DFT results

When Zn6HgCdTe8 [Cm] (-1.5% [010] uniaxial strain) is calculated with Stillinger-Weber (force field), the strain energy Es is 1.155 meV/atom and the uniaxial normal stress (compression negative) is -0.801 GPa. When GaZnV [P6_3/mmc] is calculated with r2SCAN, the net magnetic moment μ is 0.55 Bohr magnetons per atom.